Calculated properties

With SCAN, we obtain for Mg4CdHgS6 (P2/m) a volume of 18.6 Å³ per atom.
With SevenNet-l3i5 (machine-learned potential), we obtain for Mo₃Si₄C₇ (R3m, No. 160) (at 7.5 GPa) a volume of 11.2 Å³ per atom.
Calculations on ZnIn4P4O (R3m) with HSE yield a theoretical band gap of 0.61 eV.
Calculations on MgHg₂Te₃ (Cmc2₁, No. 36) with OFR2 (remark: doubtful: it includes the strain energy of another functional's geometry) yield a formation energy of -0.40 eV per atom.
With SevenNet-0 (machine-learned potential), we obtain for ordered Cs₂Sr₀.₅Ca₀.₅MgBi₂ (P1, No. 1) (remark: doubtful: it relaxed to a cell whose proportions differ from the given one's by over 8%) a formation energy of -0.58 eV per atom.
With DFT-LDA, we obtain for CuV₃O₈ (C2/m, No. 12) (ε_biax = +1% in the (010) plane) a density of states within about 0.4 eV of the Fermi level of 0.544 states/eV per atom and a largest spin moment on one atom of 0.000 μB.
Calculations on ordered Zr₀.₇₅Ti₀.₂₅S₀.₅Se₁.₅ (C2/m, No. 12) with r2SCAN+D3(BJ) yield a volume of 24.0 Å³ per atom.
Calculations on Fe4Pt2Au3 (Imm2) with GGA-PBEsol yield a density of 15.58 g/cm³, a mean distance to the nearest neighbour of 2.571 Å, a lattice constant a of 3.862 Å, a lattice constant b of 8.151 Å, a lattice constant c of 8.157 Å and a mean distance from the Au site to its 12 nearest neighbours of 2.768 Å.
Calculations on Cu₂NiAl₃ (P4/mmm, No. 123) with optPBE-vdW yield a bulk modulus of 122 GPa.
With GGA-PBEsol, we obtain for TiTa (Pmmn, No. 59) a bulk modulus of 155 GPa.
With HSE, we obtain for ordered In₀.₇₅Al₀.₂₅Sb₀.₂₅P₀.₅As₀.₂₅ (Ima2, No. 46) a lattice constant a of 8.466 Å, a lattice constant b of 8.516 Å, a lattice constant c of 12.02 Å, a density of 4.830 g/cm³, a mean distance to the nearest neighbour of 2.544 Å and a shortest distance from Al to its first shell of neighbours of 2.443 Å.
Calculations on PbS (P6₃mc, No. 186) (ε_biax = +2% in the (0001) plane) with r2SCAN+rVV10 yield a mean electron effective mass of 0.23 electron masses. Experimentally, unstrained PbS (halite, Fm-3m) has an electron mass of 0.16 m_e.
With PET-MAD-S 1.6 (machine-learned potential), we obtain for Rh₃Pt₄ (Immm, No. 71) (+1.2% uniaxial strain parallel to [001]) a volume of 14.7 Å³ per atom.
Calculations on Mg₂Ga₂Sn₃ (P1̄, No. 2) with GGA-PBEsol yield a volume of 23.2 Å³ per atom.
With r2SCAN+rVV10, we obtain for Ca₂Co₃Au (R3̄m, No. 166) a formation energy of -0.09 eV per atom.
Calculations on LaRu₁₂B₆ (R3̄m, No. 166) with SevenNet-0 (machine-learned potential) yield a volume of 12.7 Å³ per atom.